Computed values

DFT-r2SCAN run on BaGeAs₂ (space group I-42d, tetragonal) finished: mean atomic volume = 28.5 Å³/atom
DFT-HSE06 run on CaPdPtGe₂ (calcium palladium platinum germanide) (space group I-4m2, tetragonal), (100) surface plane, 6.4 Å thick film finished: calculated E_gap = 0.00 eV
HISS+SOC run on InGa₂P₃ (indium gallium phosphide) (space group C2, monoclinic) finished: calculated minimum direct band gap = 2.510 eV
DFT-r2SCAN run on intermetallic Zr₄Cu₃ (space group I4/mmm, tetragonal), (100) surface plane, 8.0 Å thick film finished: work function = 3.41 eV
DFT-r2SCAN run on intermetallic Pd₆NiAl₂ (space group Fmmm, orthorhombic), (001) surface plane, 12.0 Å thick film finished: surface energy γ = 1.60 J/m^2
rVV10 run on TiSe3 (space group P21/m), Te substituting for Se (site 3 of 3), 1 in 24 finished: ΔE_sub = 0.64 eV
MACE-MPA-0 (machine-learned potential) run on BaThSb₂ (barium thorium antimonide) (space group R-3m, rhombohedral), (11-20) surface plane, 11.5 Å thick film finished: surface energy γ = 0.76 J/m^2
HSE03 run on La8PtAs3Te4 (space group R-3m) finished: DOS within ~0.4 eV of EF = 0.529 states/eV per atom
vdW-DF-cx run on Ti5Si (space group Cmmm), (100) surface, 5.9 Å film finished: DOS within ~0.2 eV of EF = 1.232 states/eV per atom
DFT-r2SCAN run on LaAgAl₄Ge₂ (lanthanum silver aluminum germanide) (space group R-3m, rhombohedral), (10-10) surface plane, 6.1 Å thick film finished: work function = 3.96 eV
DFT (LDA) run on TiTaV₂O₆ (titanium tantalum vanadium oxide) (space group R3, rhombohedral) finished: DOS within ~0.4 eV of EF = 0.607 states/eV per atom, spin polarisation of the electronic states near the Fermi level = 29.95 %, maximum spin magnetic moment on a single atom = 1.893 Bohr magnetons
DFT-HSE06 run on SrAg2Zn2 (space group P4/nmm), (100) surface, 8.9 Å film finished: work function = 3.37 eV
DFT-HSE06 run on AgCu3In (space group P-1), (001) surface, 18.2 Å film finished: DOS within ~0.2 eV of EF = 0.264 states/eV per atom
DFT-r2SCAN run on Ti₃Se₂ (titanium selenide) (space group I4/mmm, tetragonal), two-dimensional structure, 2 ML finished: work function = 4.28 eV
DFT-PBEsol run on NbMoCr2C2 (space group P4mm) finished: elastic stiffness constant C33 = 528.4 GPa, elastic stiffness constant C44 = 134.0 GPa, Poisson's ratio (Hill) = 0.261, polycrystalline longitudinal elastic wave velocity vl = 7.985 km/s, polycrystalline transverse sound velocity = 4.543 km/s, ΘD (elastic) = 675.6 K
DFT-r2SCAN run on lacunar spinel AlV₄S₈ (space group F-43m, cubic), point defect O_S (3-fold site), 12.5% O doping (remark: doubtful) finished: net spin magnetic moment per cell = 4.999 Bohr magnetons, maximum spin magnetic moment on a single atom = 1.393 Bohr magnetons